[r2SCAN] H_i in amorphous InGaZnO₄ with a low mass density of 5.53 g/cm³, -1 charge, hydroxyl H on an O linked to Ga at 1.90, 1.97 Å, next O at 1.56 Å from H (remark: a learned potential made the glass; this method's wavenumbers just missed their lab check): calculated harmonic O-H stretch frequency = 2631 cm-1, O-H bond length = 1.021 Å, QTAIM charge of H = 0.63 e
[rev-vdW-DF2//r2SCAN+rVV10] bare molybdenum(110), reaction MoO2Br2 → MoOBr2* + O* at a full inhibitor layer of acetylacetone (enol) (bound by Hacac → C5H7O2* + ½ H2; 3.3 per nm²), 1.54 nm² surface unit cell (remark: not checked against measurements; the top may be a constrained point on the way into the layer): saddle-point energy relative to the isolated reactants = 0.07 eV, transition-state destabilization by the inhibitor (positive if raised), inhibited minus uninhibited surface at their respective best sites = 5.07 eV
[r2SCAN] amorphous In-Ga-Zn oxide (In:Ga:Zn = 1:3:2), O atom (bonded to 3 Ga; 3.65 Å from the defect) at an O vacancy holding one H (charge -1; as H on metal; the missing O was bonded to 1 In and 2 Ga; nearest metals Ga at 1.5 Å, Ga at 1.7 Å, In at 2.7 Å, Zn at 3.1 Å and In at 3.5 Å) (remark: such values missed their lab check; a learned potential made the glass; metals trap two of the electrons, and in HSE06 such forms are almost never as stable as charge +1): ¹⁷O NMR quadrupolar coupling parameter C_Q = 5.08 MHz, asymmetry parameter η of the electric field gradient tensor = 0.18
[RPBE on r2SCAN+rVV10 geometries] isolated tin atom on a free-standing hexagonal BN monolayer with a quadruple vacancy, formed by removing one B atom and the three atoms bonded to it (remark: not checked against measurements; assumes that the spin changes freely): E_b for penetration through the sheet, from the most stable site = 1.87 eV
[LDA] Zn and V co-doped wurtzite AlN (4.17% and 2.08% of cation sites, respectively), σ = 0, monodomain, single SQS configuration, Al₄₅Zn₂VN₄₈ (remark: not checked against measurements): piezoelectric stress constant e33 = 1.65 C/m², piezoelectric stress constant e31 = -0.65 C/m², piezoelectric stress constant e15 = -0.34 C/m², e31,f = -1.18 C/m²
[ωB97M-V/SMD//B3LYP-D4 with 12 explicit outer waters] aqueous complexation of [Pt(H₂O)₄]²⁺ by C₂H₇NO yielding [Pt(C₂H₇NO)(H₂O)₂]²⁺ + 2 H₂O, ligand, in any protonation state: ethanolamine (remark: this method missed its lab check; the method's mean absolute error on like measurements is 1.8 log units): log10 K_assoc at T = 25 °C = 13.5, standard-state reaction Gibbs free energy (25 °C) = -77.3 kJ/mol
[ωB97M-V//ωB97X-D3(BJ)] gas-phase dissociation Si(NH2)(NMe2)2 → Si(NH2)(NMe2) + NMe2 (remark: not checked against measurements): bond dissociation energy D_0 = 1.71 eV
[LDA] monoclinic (P21/c) HfO₂ where Nb occupies 3.12% of the cation sites and N occupies 1.56% of the anion sites, no applied stress, one SQS realization with cell contents Hf₃₁NbO₆₃N (remark: not checked against measurements): ΔE vs. Pca2_1 = -54.0 meV per formula unit